crystal & case & theory & remark & result \\
\hline
amorphous Ga-Zn mixed oxide with a molar Ga-to-Zn ratio of 1:5 & O vacancy (charge +1; the missing O was bonded to 1 Ga and 3 Zn; nearest metals Ga at 1.7 Å, Zn at 2.0 Å, Zn at 2.6 Å, Zn at 2.8 Å and Ga at 3.2 Å) & r2SCAN & not checked against measurements; a learned potential made the glass; this form is never the stable one in HSE06 & rms width of the whole ESR spectrum from In, Ga and H hyperfine coupling 79.5 mT; root-mean-square width of the entire electron spin resonance spectrum arising from indium, gallium and hydrogen hyperfine interactions (neglecting the nucleus that broadens it most) 1.5 mT; PR_spin (fraction of cell, ≈150 atoms) 0.042 \\
amorphous 2:3:1 indium-gallium-zinc oxide & O vacancy holding one H (charge 0; as H on metal; the missing O was bonded to 1 In, 2 Ga and 1 Zn; nearest metals Ga at 1.8 Å, Ga at 2.2 Å, In at 2.4 Å, Zn at 2.9 Å and Ga at 3.6 Å) & r2SCAN & not checked against measurements; a learned potential made the glass; it may ionize in a larger cell; this form is never the stable one in HSE06 & rms width of the whole ESR spectrum from In, Ga and H hyperfine coupling 117.0 mT; root-mean-square width of the entire electron spin resonance spectrum arising from indium, gallium and hydrogen hyperfine interactions (neglecting the nucleus that broadens it most) 35.2 mT; PR_spin (fraction of cell, ≈170 atoms) 0.049 \\